[ωB97M-V//ωB97X-D3(BJ)] gaseous GeCl(CO), name: carbonylchlorogermanium (remark: not checked against measurements): adiabatic EA = 1.47 eV
[PBE0-D3(BJ)//ωB97X-D3(BJ)] gaseous c-C4F8, name: octafluorocyclobutane (remark: this method's mean absolute error is over its lab check's limit): adiabatic EA = 0.77 eV
[r2SCAN-D4//ωB97X-D3(BJ)] gaseous Fe(C6H6), name: (benzene)iron (remark: not checked against measurements; a ground state's spin is unsure): adiabatic EA = 0.62 eV, VDE of the anion = 0.65 eV
[ωB97M-V//ωB97X-D3(BJ)] gaseous Hf(CH2tBu)Cl2, name: dichloro(neopentyl)hafnium (remark: not checked against measurements): adiabatic EA = 1.06 eV
[CCSD(T)//ωB97X-D3(BJ)] gaseous B(NMe2)2, name: bis(dimethylamido)boron (remark: not checked against measurements; the ion is at best metastable): adiabatic EA = 0.01 eV, VDE of the anion = 0.28 eV
[ωB97M-V//ωB97X-D3(BJ)] gaseous Se(NMe2)2, name: bis(dimethylamido)selenium (remark: not checked against measurements; the ion is at best metastable): adiabatic EA = -0.07 eV, VDE of the anion = 1.55 eV
[PBE0-D3(BJ)//ωB97X-D3(BJ)] gaseous SCl3, name: sulfur trichloride (remark: this method's mean absolute error is over its lab check's limit): adiabatic EA = 3.74 eV
[PBE0-D3(BJ)//ωB97X-D3(BJ)] gaseous 1,3-C4F6, name: hexafluoro-1,3-butadiene (remark: this method's mean absolute error is over its lab check's limit): adiabatic EA = 0.41 eV
[PBE0-D3(BJ)//ωB97X-D3(BJ)] gaseous SnH3Ph, name: trihydrido(phenyl)tin (remark: not checked against measurements; the ion is at best metastable): adiabatic EA = -0.22 eV, VDE of the anion = 1.26 eV
[B2GP-PLYP-D3(BJ)//ωB97X-D3(BJ)] gaseous ZnEt(SiMe3), name: ethyl(trimethylsilyl)zinc (remark: not checked against measurements; the ion is at best metastable): adiabatic EA = -0.26 eV, VDE of the anion = 0.31 eV
[PBE0-D3(BJ)//ωB97X-D3(BJ)] gaseous WOI, name: iodooxotungsten (remark: not checked against measurements; a ground state's spin is unsure): adiabatic EA = 1.70 eV
[PBE0-D3(BJ)//ωB97X-D3(BJ)] gaseous AlMe2(tBu), name: (tert-butyl)dimethylaluminium (remark: not checked against measurements; the ion is at best metastable): adiabatic EA = 0.18 eV, VDE of the anion = 0.87 eV